{"formula": "hexagonal Ti4N2PSb", "sg": "P-6m2", "xc": "HISS", "DOS near EF (about ±0.4 eV) [states/eV per atom]": 0.385}
{"formula": "monoclinic Zr5SnSb2", "sg": "C2/c", "xc": "SOGGA", "DOS near EF (about ±0.4 eV) [states/eV per atom]": 0.801}